Computed values

An O atom (bonded to 1 In, 1 Ga and 1 Zn; 2.80 Å from the defect) at interstitial H (charge -1; as H on metal; nearest metals Zn at 1.7 Å, In at 1.9 Å, Ga at 2.9 Å, In at 3.1 Å and Ga at 3.5 Å) in melt-quenched amorphous InGaZnO<sub>4</sub> (quench rate 270 K/ps) was studied in HSE06 on r2SCAN geometries (remark: such values missed their lab check; a learned potential made the glass; usually not the lowest form at this charge; includes a lasting rearrangement of the glass), where its C_Q(¹⁷O) equals 3.86 MHz.